Computed values

r²SCAN gives cubic aluminium trifluoride a mass per unit volume of 3.00 g/cm3, an energy relative to competing phases of 10 meV/atom and a cohesive energy per atom of 5.42 eV atom⁻¹. Measurements on AlF3 (R-3c) find a density of 3.07 g/cm³ (288 to 298 K) and a cohesive energy of 2067.5 kJ/mol (298 K, standard enthalpy of atomisation). r²SCAN gives LuThPt2 [C2/m] a mass per unit volume of 14.57 g/cm3, an energy relative to competing phases of -8 meV/atom, a cohesive energy per atom of 6.76 eV atom⁻¹ and a density of states at the Fermi energy of 0.62 per eV per atom. r²SCAN predicts that chalcopyrite silver thioaluminate [I-42d] has a mass per unit volume of 3.89 g/cm3, an energy relative to competing phases of -79 meV/atom and a cohesive energy per atom of 4.01 eV atom⁻¹. When it is measured, the density is 3.94 g/cm³ (chalcopyrite). r²SCAN predicts that LiTe [P42/mcm] has a mass per unit volume of 4.04 g/cm3, an energy relative to competing phases of 166 meV/atom, a cohesive energy per atom of 2.65 eV atom⁻¹ and a density of states at the Fermi energy of 0.21 per eV per atom. r²SCAN gives zinc platinocyanide [P42/mcm] a mass per unit volume of 3.14 g/cm3, an energy relative to competing phases of 225 meV/atom and a cohesive energy per atom of 5.58 eV atom⁻¹. r²SCAN gives kesterite copper zinc tin sulphide a mass per unit volume of 4.60 g/cm3, an energy relative to competing phases of 1 meV/atom and a cohesive energy per atom of 3.62 eV atom⁻¹. Measurements on it find a density of 4.49 g/cm³ (tetragonal). r2SCAN+rVV10 gives defect chalcopyrite mercury selenogallate a mass per unit volume of 6.10 g/cm3, an energy relative to competing phases of -28 meV/atom and a cohesive energy per atom of 3.11 eV atom⁻¹. Measurements on it find a density of 6.18 g/cm³ (defect chalcopyrite). LDA predicts that SrRhH7 [C2] has a mass per unit volume of 4.15 g/cm3. GGA-PBE gives Gd3AlO6 [Cmc21] a mass per unit volume of 7.10 g/cm3, an energy relative to competing phases of 8 meV/atom and a cohesive energy per atom of 6.67 eV atom⁻¹. r²SCAN gives NaBaFe2O6 [Fm-3m] a mass per unit volume of 5.42 g/cm3, an energy relative to competing phases of 136 meV/atom, a cohesive energy per atom of 4.69 eV atom⁻¹ and a density of states at the Fermi energy of 0.31 per eV per atom. r2SCAN+U+rVV10 gives Cs2KMnF6 [I4/mmm] a mass per unit volume of 4.37 g/cm3 and an energy relative to competing phases of -39 meV/atom. In experiments on it, the density is 4.25 g/cm³ (powder, X-ray diffraction). r²SCAN gives YCd2 [P4/mmm] a mass per unit volume of 7.12 g/cm3, a cohesive energy per atom of 2.37 eV atom⁻¹ and a density of states at the Fermi energy of 0.634 per eV per atom. r²SCAN predicts that CrBe2C2 [P63/mmc] (non-spin-polarized) has a mass per unit volume of 4.30 g/cm3, a cohesive energy per atom of 5.32 eV atom⁻¹ and a density of states at the Fermi energy of 0.13 per eV per atom. r²SCAN predicts that 1:2 ordered perovskite barium magnesium niobium oxide has a mass per unit volume of 6.18 g/cm3, an energy relative to competing phases of -58 meV/atom and a cohesive energy per atom of 6.30 eV atom⁻¹. Measurements on it find a density of 6.236 g/cm³ (1:2 ordered hexagonal perovskite, theoretical density from lattice parameters). r²SCAN predicts that CsRbTc2I6 [Fm-3m] has a mass per unit volume of 4.76 g/cm3, an energy relative to competing phases of 233 meV/atom and a cohesive energy per atom of 2.79 eV atom⁻¹. GGA-PBE predicts that LuPdZn [P-62m] has a mass per unit volume of 10.06 g/cm3, an energy relative to competing phases of 9 meV/atom, a cohesive energy per atom of 3.72 eV atom⁻¹ and a density of states at the Fermi energy of 0.72 per eV per atom.